Computed values

1. one additional H atom incorporated in an amorphous Ta$_{50}$Si$_{20}$N$_{30}$ matrix, in one cell, at the highest saddle of the easiest endless path, with nearby atoms Si 1.88, Ta 1.91, Ta 2.35 Å away: r2SCAN (remark: a learned potential made the glass) Bader charge of H -0.53 e, rough partial volume of H 0.4 Å³, largest displacement of a host atom (one of Si) 0.87 Å
2. OH-terminated SiO$_{2}$(101) (α-cristobalite, single silanols, 4.9 OH nm⁻²), etch step (*NH)SiF2(CH3) + HF(g) + NH3(g) → *NH2 + NH3(g) + SiF3(CH3)(g) (HF breaking the last Si-N back bond, with NH3 as the proton's relay), 1.63 nm² surface cell: RPBE//r2SCAN+rVV10 (remark: not checked against measurements; a better way to the gas may need less) desorption energy of both gaseous products -0.20 eV
3. Ruddlesden-Popper Sr$_{3}$Ti$_{2}$O$_{7}$ supercell (2 f.u.) containing 2 La on the Sr sublattice and 2 Sc on the Ti sublattice, lowest-energy ordering found, relaxed to zero stress, SG P-1, in-plane axes of the ideal Ruddlesden-Popper cell labeled a ≤ b: r2SCAN+rVV10 (remark: this method missed its lab check) soft-mode share of the ionic permittivity along c 0.18
4. amorphous indium gallium zinc oxide with an atomic ratio of In:Ga:Zn = 10:1:1, O atom (neighbours Ga at 1.90 Å (which has 4 O), In at 2.15 Å (5 O), In at 2.17 Å (5 O)), quenched structure 7, no defects, broadening of 1 eV, energy axis shifted so the ZnO peak matches experiment: LAK with a full core hole on r2SCAN geometries (remark: such values missed their lab check; a learned potential made the glass) onset of the O K-edge absorption (where the cross-section reaches 0.25 Mb) 531.40 eV, centroid of the O K-edge absorption (over 528 to 548 eV) 538.23 eV, peak energy of the O K-edge absorption (1st of 3 peaks) 533.1 eV, peak energy of the O K-edge absorption (2nd of 3 peaks) 537.3 eV, peak energy of the O K-edge absorption (3rd of 3 peaks) 546.0 eV
5. cubic scandium(III) oxide (Ia-3), $\mathrm{As_{O}}$ center, atoms exchanged with reservoirs of the pure elements: HSE06 (remark: an unsure finite-size correction; not checked against measurements) formation energy with Fermi level at valence band top (charge +7) -5.05 eV
6. m-zirconium oxide, $\mathrm{Sc_{Zr}}$-$\mathrm{F_{O}}$ pair, ground-state configuration in each charge state: r2SCAN (remark: not checked against measurements) relaxation volume (charge 0) -0.3 Å³, slope of the formation energy with tensile biaxial strain in the (001) plane (charge 0) 18 meV/%, slope of the formation energy with tensile strain under uniaxial stress along [100] (charge 0) -7 meV/%
7. amorphous indium gallium oxide with an atomic In:Ga ratio of 3:1, In atom (bonded to 5 O; to 6 O without the defect; 2.59 Å from the defect) at an O vacancy with one H 3.6 Å away (charge -1; as H on metal; the missing O was bonded to 3 In and 1 Ga; the metals nearest to the vacant site are Ga at 1.3 Å, In at 1.7 Å, In at 2.6 Å, In at 2.6 Å and In at 3.7 Å): HSE06 on r2SCAN geometries (remark: such values missed their lab check, which had only other elements; a learned potential made the glass; metals trap two of the electrons, and in HSE06 such forms are almost never as stable as charge +1) quadrupole coupling C_Q of ¹¹⁵In -158 MHz
8. GeS$_{2}$ (amorphous), reaction Ge-S + NH3 → Ge-NH2 + H-S of one molecule with one Ge-S bond, single reaction site picked for a low TS: breaking bond 2.15 Å, first shell of attacked Ge 3 S, first shell of leaving S 2 Ge, angle at leaving atom 105°: r2SCAN+rVV10 (remark: this method missed its lab check on reaction energies; a learned potential made the glass; other bonds change too; includes a settling of the glass itself) free energy of reaction (each gas at 1 bar, 25 °C) -0.50 eV, free energy of reaction (each gas at 1 bar, 400 °C) 0.05 eV, free energy of reaction (each gas at 1 bar, 900 °C) 0.71 eV
9. zincblende Si$_{0.5}$Ge$_{0.5}$ (F-43m), $\mathrm{O_{i}}$-$\mathrm{P_{Ge}}$ pair, an ordered alloy, charge -1, C2v symmetry, local vibrational mode: the 2nd highest of 8: HSE06 at r2SCAN's lattice harmonic wavenumber (64-site cell, one k-point) 584 cm-1
10. magnesia, $\mathrm{Pd_{Mg}}$ center, charge -1, spin 1/2, about D4h symmetry, nucleus: Mg with 6 O at 1.92 to 2.13 Å, 4.3 Å from the atom with the most spin, mean of 2 alike: DD-PBE0 on HSE06 geometries quadrupole coupling eQVzz/h of ²⁵Mg -12.0 MHz, net spin on the atom (in its Voronoi cell) -0.001 electrons
11. hydroxylated monoclinic-HfO$_{2}$(-111) carrying 2.3 terminal and 2.3 bridging OH/nm², after 3.1/nm² substitutions of Cl for OH, one impact of a neutral 50 eV Ar atom, incident normal to the surface, aimed at a point 0.1 Å from the highest Hf atom, on a line 1.87 Å from O at the top and 0.10 Å from Hf 1.0 Å under the top, slab at 0 K, depths below the host's highest atom, with negative values above it: r2SCAN molecular dynamics (remark: the pseudopotentials make the closest collision's repulsion too high; the total energy wasn't well conserved; one trajectory, not a mean) gain in potential energy (at 0.8 fs) -0.02 eV, gain in potential energy (at 5 fs) 0.02 eV, gain in potential energy (at 9.2 fs) 0.28 eV, gain in potential energy (at 13.4 fs) 1.17 eV, gain in potential energy (at 17.7 fs) 4.91 eV, gain in potential energy (at 23.6 fs) 39.25 eV
12. vapor-phase SiF$_{2}$ insertion into a bond of IrH(CO)$_{4}$ producing Ir(SiHF$_{2}$)(CO)$_{4}$: PW6B95-D3(BJ) on a saddle from the learned potential OrbMol-v2 (remark: not checked against measurements; DFT didn't confirm this saddle) transition-state electronic energy relative to the separated reactants (singlet path) 151.5 kJ/mol
13. the reaction Ni(tmeda)Cl2* → NiCl2* + tmeda* on Al/Ni-terminated NiAl(110) precovered with 7.3 CH3 per nm², 1.64 nm² cell, tmeda: tetramethylethylenediamine: r2SCAN+rVV10//rev-vdW-DF2 (remark: the same calculation in rev-vdW-DF2 missed its lab check on clean surfaces' barriers; DFT didn't follow the whole path; may be bound too weakly, as this method favours another spin) activation barrier from the adsorbed reactant 0.63 eV
14. amorphous indium gallium zinc oxide with an atomic ratio of In:Ga:Zn = 1:2:1, O atom (of a hydroxyl; neighbours Zn at 1.93 Å (which has 6 O), Zn at 2.02 Å (5 O); H at 0.967 Å; 0.97 Å from the defect) at interstitial H (charge -1; as a hydroxyl; nearest metals Zn at 2.3 Å, Zn at 2.4 Å, Zn at 2.6 Å, Ga at 2.8 Å and Ga at 3.5 Å): LAK ΔSCF on r2SCAN geometries (remark: a learned potential made the glass; metals trap two of the electrons, and in HSE06 such forms are almost never as stable as charge +1; includes a lasting rearrangement of the glass; without the cell's charged background, about 0.2 eV higher per unit of positive charge) core-level O 1s binding-energy shift (relative to its element's mean in the defect-free film) 0.93 eV
15. Ge at the coincidence-site-lattice interface Ru(0001)/β-Si$_{3}$N$_{4}$(0001), interfacial solute density of one atom per 1.58 nm², 25:3 surface cells in coincidence at 30°, Si$_{3}$N$_{4}$ side strained by 2.6% and 2.6%: PBEsol (remark: not checked against measurements; an idealized interface, with no sites tried inside the Si3N4) segregation energy from a substitutional site in bulk Ru (negative if bound) (most stable site) -1.37 eV
16. cubic yttrium(III) oxide (Ia-3), $\mathrm{Ge_{Y}}$-$\mathrm{F_{O}}$ pair, charge -2, on the Y site with 6 O at 2.25 to 2.33 Å, atom: Y with 5 O at 2.19 to 2.38 Å and 1 F at 2.20 Å, 2.2 Å from the defect: r2SCAN ΔSCF (remark: such values missed their lab check, which had only other elements) core-level Y 3d binding-energy shift (relative to the same site in the perfect crystal) -0.55 eV, core-level Y 3d binding-energy shift (relative to the mean over Y's sites in the perfect crystal) -0.47 eV, initial-state part of the Y 3d shift (relative to the same site in the perfect crystal) -0.41 eV, final-state (screening) part of the Y 3d shift (relative to the same site in the perfect crystal) -0.14 eV
17. cleavage of NH$_{2}$* into NH* and H* on the Al/Cu-terminated (101) surface of θ-phase CuAl$_{2}$: harmonic transition-state theory on r2SCAN+rVV10//rev-vdW-DF2 (remark: the same calculation in rev-vdW-DF2 missed its lab check on barriers) log10 of the forward rate constant in s⁻¹ (200 °C) -2.1, log10 of the forward rate constant in s⁻¹ (300 °C) 0.5, log10 of the forward rate constant in s⁻¹ (400 °C) 2.4, log10 of the backward rate constant in s⁻¹ (300 °C, per site at unit coverages) 0.3
18. a bilayer of WSiGeN4 (N-Si-N-W-N-Ge-N from the bottom) on WSi2N4 sliding from AbBcBbA BcCaCcB to AbBcBbA CaAbAaC stacking, sites lettered from the bottom, anions in capitals, strained to a common lattice: LDA (remark: not checked against measurements) lattice constant 2.908 Å, change in the electrostatic potential step (vacuum above minus below) -308.3 mV, switchable 2D polarization (half the magnitude of the change in the vertical dipole per area) 1.365 pC/m, sliding barrier (out of AbBcBbA BcCaCcB stacking) 10.85 meV per unit cell, sliding barrier per area (out of AbBcBbA BcCaCcB stacking) 1.482 meV/Å², sliding barrier (out of AbBcBbA CaAbAaC stacking) 10.82 meV per unit cell
19. initially unpassivated ZrN(100) with oxygen adsorbed to an areal density of 4.8 atoms/nm², 0.84 nm² surface cell: rev-vdW-DF2//r2SCAN+rVV10 (remark: a rebuilt layer, which a real surface needn't reach) work function 4.00 eV, change in work function from the unmodified surface 1.28 eV
20. interstitial F in amorphous Ga-Zn oxide (Ga:Zn = 5:1), mean over sites, Fermi level at the conduction band minimum, against ½F2: r2SCAN (remark: a learned potential made the glass; not checked against measurements) formation energy (charge -1) -3.61 eV
21. Mo atom dissolved interstitially in amorphous Ta$_{3}$N$_{5}$, q = +6, average of the lowest-energy sites of the cells: r2SCAN (remark: a learned potential made the glass) Bader charge of Mo 2.37 e, net spin moment 0.0 μB
22. otherwise H-covered diamond(001)-2×1, reaction H(g) + SiH2Cl* → SiH2* + HCl(g) (abstraction by a radical) at a surface C atom, a neighbouring C bears H, 1.01 nm² cell: r2SCAN+rVV10 Bader charge of the reacting Si atom at the transition state 2.44 e, Bader charge of the reacting Cl atom at the transition state -0.51 e, Bader charge of the reacting H atom at the transition state 0.09 e
23. amorphous In-Ga-Zn oxide (In:Ga:Zn = 2:1:2), O atom (bonded to 3 In and 1 Zn; 3.87 Å from the defect) at interstitial H (charge -1; as a hydroxyl; nearest metals Zn at 2.6 Å, In at 2.6 Å, In at 2.9 Å, In at 2.9 Å and In at 3.0 Å): r2SCAN (remark: such values missed their lab check; a learned potential made the glass; it may ionize in a larger cell; metals trap two of the electrons, and in HSE06 such forms are almost never as stable as charge +1) quadrupole coupling C_Q of ¹⁷O 3.78 MHz, field-gradient asymmetry η 0.06
24. Sc-doped monoclinic Hf$_{0.75}$Zr$_{0.25}$O$_{2}$ (P21/c) with Sc on 6.25% of cation sites and charge-compensating vacancies on 1.56% of O sites, 0 GPa, Hf$_{23}$Zr$_{7}$Sc$_{2}$O$_{63}$ quasirandom supercell, single configuration: LDA (remark: not checked against measurements) energy relative to the polar Pca21 phase -46.1 meV per formula unit
25. rocksalt lead(II) selenide (Fm-3m), $\mathrm{B_{i}}$ center, growth conditions chosen to minimise the dopant's formation energy, B chemical potential 0 eV referenced to the element: r2SCAN+rVV10 with HSE06 band edges (remark: a lower state may be missing; not checked against measurements) formation energy with Fermi level at valence band top (charge +3) 1.54 eV, formation energy with Fermi level at valence band top (charge +2) 2.12 eV, formation energy with Fermi level at valence band top (charge +1) 2.70 eV, formation energy with Fermi level in mid gap 2.62 eV
26. bare Si(100), with buckled dimers (p(2×2)), C atom (in C2H6N; bonded to 3 H and N; one of 2 alike) of reacted Ta(NMe2)5 (split into C6H18N3Ta (on Si) and 2 × C2H6N (on Si)), coverage 0.85 per nm²: PBEsol ΔSCF on r2SCAN+rVV10 geometries (remark: not checked against measurements; other products may be lower) core-level C 1s binding-energy shift (relative to C bonded to 3 H and N in gaseous Ta(NMe2)5) -0.33 eV
27. ordered In$_{0.5}$Al$_{0.5}$P (P-4m2), $\mathrm{Ru_{In}}$ center: HSE06 (remark: less sure for a partly filled d or f shell; a charge may not be stable) transition level above valence band (-1/-2) 2.04 eV, transition level below conduction band (-1/-2) 0.23 eV
28. amorphous InGaZnO$_{4}$ with a low mass density of 5.53 g cm⁻³, In atom (bonded to 5 O; 3.33 Å from the defect) at interstitial H (charge +1; as a hydroxyl; nearest metals In at 2.7 Å, In at 2.8 Å, In at 3.0 Å, Ga at 3.2 Å and Ga at 3.3 Å): LAK on r2SCAN geometries (remark: such values missed their lab check, which had only other elements; a learned potential made the glass; includes a lasting rearrangement of the glass) quadrupole coupling C_Q of ¹¹⁵In -217 MHz
29. rutile SnO2 (P42/mnm), Ga on Sn's site, charge +1, no free-carrier scattering, averaged over directions: r2SCAN + T-matrix and Boltzmann transport (remark: this method missed its lab check on dopants that give free carriers; the defect's scattering is probably a little low) threshold defect concentration (lowering the lattice thermal conductivity at 300 K by 10%) 1.7e+19 cm⁻³, threshold defect concentration (lowering the lattice thermal conductivity at 300 K by 50%) 2.5e+20 cm⁻³
30. fluorite calcium fluoride, $\mathrm{H_{i}}$-$\mathrm{F_{i}}$ pair, C3v-symmetric defect, net charge 0: RPBE at r2SCAN's lattice distance H···F (to the nearest acceptor that the defect's H faces) 1.322 Å, bond length F-H (at the defect) 1.004 Å
31. Bi$_{3}$SbTe$_{6}$ (R-3m), $\mathrm{H_{i}}$ center, chemically ordered alloy, elemental reservoirs (Δμ$_{i}$ = 0 for all species): HSE06 (remark: a lower state may be missing; not checked against measurements) formation energy with Fermi level in mid gap 0.81 eV, most stable charge with Fermi level in mid gap 1 e, formation energy with Fermi level at valence band top (charge +1) 0.45 eV, formation energy with Fermi level at valence band top (charge -1) 1.41 eV
32. amorphous indium zinc oxide with an atomic In:Zn ratio of 2:1, O atom (bonded to 3 In and 1 Zn at 1.98 to 2.26 Å), defect-free quenched configuration #3: r2SCAN (remark: such values missed their lab check; a learned potential made the glass) quadrupole coupling C_Q of ¹⁷O 1.67 MHz, field-gradient asymmetry η 0.54